First-principles data

CH2CHCHCH(ads) → CHCHCHCH(ads) + H(ads) on Si-terminated tetragonal MoSi2(112) / rev-vdW-DF2 (remark: this method missed its lab check; the surface itself rearranges) / activation barrier from the adsorbed reactant: 1.50 eV